Task: estimate the optB88-vdW//rev-vdW-DF2 result for dissociation of adsorbed Ru(cyclo[C(CHCH3)CHCHCHCHCH]) into Ru* and cyclo[C(CHCH3)CHCHCHCHCH]* on Ru(0001) (remark: this method puts whole depositions too far uphill).
Answer: reaction energy E_rxn, non-interacting separate adsorbates -0.46 eV

Q: What does r2SCAN+rVV10 give for the etch step (*NH)2(*O)Si(OH) + HF(g) + HF(g) → (*NH)2(*O)SiF + HF(g) + H2O(g) (HF replacing OH, with a second HF as the proton's relay) on amorphous Si2N2O with surface concentrations [NH2] = 1.7 nm⁻², [OH] = 3.4 nm⁻² and [NH] = 3.4 nm⁻² (at the Si that starts bonded to O at 1.62, O at 1.66, N at 1.70 and N at 1.73 Å, whose 1.62 Å bond breaks, 1.18 nm² cell) (remark: one patch of a glass that a learned potential made; one site of one small amorphous model; the saddle covers only a later part of the step; the surface is metastable, as it has a lower form)?
A: The calculated HOMO–LUMO gap of the thin slab at the transition state, including surface states is 4.37 eV.

Task: estimate the r2SCAN + Boltzmann transport with a constant mean free path result for MoB-type tungsten monoboride (r2SCAN structure) (remark: this method missed its lab check).
Answer: 295 K Hall concentration (unsigned, from the mean Hall coefficient) 5.99 ×10²² cm⁻³ and Hall-effect mobility at 295 K per nm of carrier mean free path 0.994 cm²/(V s)

Task: estimate the RPBE//rev-vdW-DF2 result for the surface reaction HN(CH3)2* → N(CH3)2* + H* on the Si-terminated IrSi(011) surface (axes b < a < c) (remark: not checked against measurements).
Answer: reaction energy E_rxn, non-interacting separate adsorbates 0.18 eV

Task: estimate the r2SCAN+rVV10 result for an intralayer Se interstitial in free-standing monolayer Janus 2H-MoSSe (remark: the same atoms are lower as another defect; not checked against measurements).
Answer: neutral-state formation energy with the Se chemical potential set to elemental solid Se 6.22 eV

Q: What does DFT (PBEsol) give for monoclinic Hf0.5Zr0.5O2, space group P21/c, doped with scandium (6.25% of cation sites) and containing 1.56% compensating oxygen vacancies (clamped to the polar phase's (111) plane at -2% biaxial strain, in its own lowest orientation, one quasi-random Hf15Zr15Sc2O63 cell) (remark: not checked against measurements; the monoclinic phase is strongly distorted)?
A: The direction-averaged clamped-strain static permittivity is 22.2, the ε_r,⊥ (static, clamped), long axis ~55° and twofold axis ~55° to the film's normal, normal within its acute angle is 22.0, the mean optical dielectric constant is 5.10, the ε_min^S (static, smallest principal value) is 17.2, the intermediate principal static dielectric constant at constant strain is 21.8 and the largest principal static ε_r at constant strain is 27.5.

Q: What does DD-PBE0 on HSE06 geometries give for the point defect N_Al in w-aluminum nitride (charge -3, spin 1/2, about C1 symmetry, nucleus: Al with 4 N at 1.81 to 1.90 Å, 2.89 Å from the atom with the most spin) (remark: the sign means little, as η is near 1)?
A: The aluminum-27 nuclear quadrupole coupling eQV_zz/h is 4.38 MHz.

Q: What does PBE0-D3(BJ) on r2SCAN+rVV10 geometries give for the reaction Si-O + HF → Si-F + H-O of one molecule with one Si-O bond in amorphous Al2SiO5 (at one 1.57 Å bond picked for a low transition state, with the attacked Si bonded to 4 O, and the leaving O to 1 Si and 1 Al at an angle of 121° to the bond) (remark: the same calculation in r2SCAN+rVV10 missed its lab check on reaction energies; a learned potential made the glass; other bonds change too; the search is unsure in glasses with a metal; the attacked bond doesn't fully break)?
A: The energy of the product minus that of the free molecule plus the empty glass is -0.54 eV.

Task: estimate the r2SCAN-D4//ωB97X-D3(BJ) result for the gas-phase dissociative electron attachment e⁻ + AlH3(SMe2) → AlH2(SMe2) + H⁻ (remark: not checked against measurements).
Answer: thermodynamic threshold energy at 0 K 2.79 eV

Task: estimate the ωB97M-V/SMD//B3LYP-D4 result for the wet chemical oxidation of the Si-Ge bond in SiGe (cluster model SiH2(OH)-Ge(SiH3)3) by aqueous H2O2 (3 further explicit waters, etchant at 1 mol/L, multistep oxidation) (remark: this method missed its lab check; ωB97M-V's barriers for Ge and SiGe are far above those from measured etch rates).
Answer: effective activation Gibbs energy at 25 °C (maximum rise above the lowest preceding minimum, reactants included) 93.6 kJ mol⁻¹, base-10 logarithm of the per-bond Eyring rate in s⁻¹ at 25 °C and an etchant concentration of 1 mol L⁻¹ -3.6 and log_10 of the per-bond second-order Eyring rate constant (M⁻¹ s⁻¹) at 25 °C in the dilute limit -3.6

Task: estimate the rev-vdW-DF2//r2SCAN+rVV10 result for the reaction MoO2Cl2 → MoO2Cl* + Cl* (dissociative adsorption) on bare Ir(111) (1.02 nm² cell) (remark: not checked against measurements).
Answer: energy of the product relative to the separated reactants -2.02 eV and reaction energy ΔE, separated reactants → product, at the most favorable site found -2.07 eV

Task: estimate the DFT (r2SCAN) result for a Ga atom (bonded to 5 O at 1.83 to 2.23 Å) in amorphous indium gallium zinc oxide with an atomic ratio of In:Ga:Zn = 2:1:1 (defect-free, quenched sample 3) (remark: such values missed their lab check; a learned potential made the glass).
Answer: ⁷¹Ga quadrupole coupling constant (C_Q) 13.9 MHz and η_Q 0.62

Q: What does r2SCAN ΔSCF on r2SCAN+rVV10 geometries give for an O atom (in ClMoO2; bonded to Mo) of the adsorbed product of the step MoO2Cl2 → MoO2Cl* + Cl* on clean Pd(111) (coverage 0.95 per nm²) (remark: its lab check passed, but had no case like this; the product may have lower forms)?
A: The O 1s BE (vs. E_F, one-point calibration to experiment) is 529.51 eV.

Q: What does B2GP-PLYP-D3(BJ)//ωB97X-D3(BJ) give for the gas-phase ion-pair formation e⁻ + SbHMe2 → SbMe2⁺ + H⁻ + e⁻ (remark: not checked against measurements)?
A: The thermodynamic threshold energy at 0 K is 9.69 eV.

Task: estimate the r2SCAN ΔSCF result for the N_i-H_i associate in monoclinic hafnia (charge 0, atom: N with 1 H at 1.02 Å, 1 O at 1.49 Å and 4 Hf at 2.20 to 2.94 Å, part of the defect) (remark: such values missed their lab check).
Answer: N 1s XPS chemical shift vs. N on the O site (q = -1) 3.68 eV, initial-state N 1s binding-energy shift with respect to the N_O defect with charge -1 2.98 eV and final-state component of the N 1s CLS (vs. N_O with q = -1) 0.70 eV

Q: What does RPBE//rev-vdW-DF2 give for the reaction CH2CHC(O)CHCHCHCH* + O* → CH2CHC(O)CHCHCHC* + OH* on the Ni(111) surface (remark: close to its periodic image, so may depend on the cell's size)?
A: The activation barrier with respect to the separately adsorbed reactants is 1.34 eV.

Task: estimate the DFT-LDA result for anatase-type TiO2 containing 1 oxygen vacancy and 1 Ti-site Mg for every 16 formula units (lowest arrangement found, stress-free, space group Pm, the ideal anatase cell's axes a ≤ b) (remark: not checked against measurements).
Answer: length of lattice vector a 3.732 Å, b lattice parameter 3.762 Å, c 9.589 Å, cell volume divided by the number of formula units 33.66 Å^3 and maximum angular distortion of the unit cell from 90° 0.3 deg

Q: What does hybrid DFT (HSE06) give for Ge on Si's site next to interstitial H in α-quartz SiO2 (P3221) (charge 0, spin 1/2, about C1 symmetry, nucleus: O with 1 Si at 1.62 Å and 1 Ge at 1.76 Å, 1.76 Å from the atom with the most spin) (remark: this charge is never the stable one)?
A: The p contribution to the site's PAW-sphere spin magnetisation is 0.099 electrons.

Task: estimate the scalar-relativistic PBE0 result for the aluminum–chlorine neutral-atom pair in isolation (lowest electronic state found, relative to the separate atoms) (remark: not checked against measurements).
Answer: interatomic potential at 0.9 Å 91.10 eV, interatomic potential at 1 Å 62.50 eV, interatomic potential at 1.1 Å 41.74 eV, interatomic potential at 1.2 Å 26.34 eV, interatomic potential at 1.3 Å 15.34 eV and interatomic potential at 1.4 Å 7.782 eV

Task: estimate the DD-RSH-CAM result for the point defect B_N in alpha-silicon nitride (on the 2a site with 3 Si neighbours at a mean 1.73 Å) (remark: the carriers may be the host's own; a charge may not be stable).
Answer: most positive stable charge 2 e

Task: estimate the r2SCAN with HSE06 band edges + a hydrogenic model with r2SCAN's band mass result for interstitial As in FeSi-type RuSi (P213) (in the growth that favours it most, with chemical potentials relative to the elements of -0.25 eV for As) (remark: an unsure finite-size correction; a lower state may be missing; not checked against measurements).
Answer: charge-state 0 formation energy (E_F at the VB maximum) 7.23 eV

Task: estimate the optB88-vdW//rev-vdW-DF2 result for the decomposition of adsorbed SiCl3OC(CH3)(CHC(CH3)(O)) to adsorbed acetylacetonate and adsorbed SiCl3 on the silicon-terminated (111) surface of NiSi2 (acac: acetylacetonate) (remark: not checked against measurements; a lower, chelated state may have been missed).
Answer: reaction energy E_rxn, non-interacting separate adsorbates -0.16 eV

Q: What does LAK on r2SCAN geometries give for a Zn atom (bonded to 4 O at 1.95 to 2.08 Å) in low-density a-InGaZnO4 model with ρ = 5.24 g·cm⁻³ (defect-free, quenched sample 1) (remark: such values missed their lab check; a learned potential made the glass)?
A: The nuclear quadrupole coupling constant C_Q of ⁶⁷Zn is -19.9 MHz.

Q: What does r2SCAN+rVV10 give for pyridine adsorbed on Si(111), with one H on each top Si atom (coverage 0.87 per nm², intact) (remark: not checked against measurements)?
A: The E_ad (negative values indicate attraction to the surface) is -0.30 eV.